First-principles data

BiCu3O4 [Pm-3n]; r²SCAN; volume: 11.6 Å³/atom
VPb₃Br₂Cl₆ [#12]; r2SCAN+U+rVV10; volume: 29.7 Å³/atom